Calculated properties

LDA gives Al3P2As (I-4m2) (lattice parameters set to Ga3P2As values) an average distance from each atom to its closest neighbor of 2.358 Å and an Al-site bond length averaged over the 4 nearest neighbours of 2.367 Å.